Computed values

r²SCAN+rVV10 gives the monoclinic NbSe3(102) surface in No. 11 a work function of 4.6 eV.
r²SCAN+rVV10 gives sulvanite-type NbCu3Te4 a magnetic moment per atom of 0.0 μB/atom.
r²SCAN+rVV10 gives Ba5O4 in I4/m an elongation of the equilibrium crystal habit of 1, a Wulff shape flatness of 1.07, a largest {hkl} Wulff area fraction of 28 %, a ⟨γ⟩_Wulff of 0.442 J/m², a formation energy of a 5 nm nanoparticle of -2.369 eV/atom and a Wulff crystal sphericity of 0.93.
r2SCAN meta-GGA predicts that hexagonal AuMg3 in No. 194 has a compression modulus of 64 GPa.
r²SCAN+rVV10 gives hexagonal Sc2SbTe in No. 194 a ΔHf of -1.3 eV/atom.
r²SCAN+rVV10 predicts that BaInBi in P3m1 has a compression modulus of 32 GPa.
r2SCAN meta-GGA gives the (114) surface of Ti5Zn2Al in I4/mmm a surface formation energy of 1.9 J/m².
r²SCAN+rVV10 predicts that HfZr9In2 in P4/mmm has an elongation of the equilibrium crystal habit of 1, a Wulff shape flatness of 1.058, a largest {hkl} Wulff area fraction of 30 %, a ⟨γ⟩_Wulff of 1.88 J/m², a formation energy of a 5 nm nanoparticle of 0.149 eV/atom and a Wulff crystal sphericity of 0.95.
r²SCANh gives Pb16Ti15WO48 in Fm-3m a ΔHf of -2.5 eV/atom.
r2SCAN meta-GGA gives orthorhombic PtNiSi in No. 62 an average volume per atom of 13 A^3/atom.
r2SCAN meta-GGA gives the cubic FeSi2(111) surface in No. 225 a surface formation energy of 1.5 J/m².
the study of doping limits (r²SCAN, against HSE06's band edges) predicts that Ag2SnSe2S in Cmc21 has a p-type doping limit relative to the valence band maximum of -0.08 eV.
r2SCAN meta-GGA gives the hexagonal SnZrSc(10-10) surface in No. 194 a surface formation energy of 1.4 J/m².
DFT (PBEsol) predicts that monoclinic Pd3Cu2Se4 in No. 14 has a ΔHf of -0.3 eV/atom.
the study of doping limits (r²SCAN, against HSE06's band edges) predicts that Be2GeSiP4 in I-4 has a CBM energy minus n-type Fermi-level pinning energy of -0.36 eV and a p-type doping limit relative to the valence band maximum of -0.08 eV.
r2SCAN meta-GGA predicts that LaYO2(O2) in P21/m has a volumetric mass density of 5.17 g cm⁻³, a decomposition energy ΔEd (compound minus competing phases) of 151 meV atom⁻¹ and a cohesive energy per atom of 6.27 eV/atom.
r2SCAN meta-GGA gives orthorhombic GaCuPd3 in No. 63 a compression modulus of 174 GPa.
r2SCAN meta-GGA gives PtAsP in P213 a rigidity modulus of 115 GPa and a Young's modulus E of 282 GPa.
r2SCAN meta-GGA gives nitrogen at an interstitial site in D03 CoFe3 an Eb of one added N atom of -0.69 eV, a lattice volume expansion due to a single nitrogen interstitial of 7.9 Å^3 and a ΔM_tot of the cell on adding one N atom of 0.47 μ_B.
r2SCAN meta-GGA gives interstitial F in Gd2Ru2O7 in Fd-3m (remark: may include the filling of a band) an Eb of one added F atom of 1.37 eV.
r2SCAN meta-GGA gives cubic Ir7Ti in No. 225 a magnetic moment per atom of 0.0 μB/atom.
r²SCAN+rVV10 predicts that trigonal HfMnBr6 in No. 163 has an interlayer slip barrier per unit area of 1.35 meV/Å^2 and an interlayer slip barrier (harder-to-shear interface if there are two) of 1.35 meV/Å^2.
r2SCAN meta-GGA gives Dy2MgSi2 in P4/mbm a rigidity modulus of 65 GPa and a Young's modulus E of 155 GPa.
r²SCAN+rVV10 predicts that wurtzite-derived WZn3N4 has an average volume per atom of 12 A^3/atom.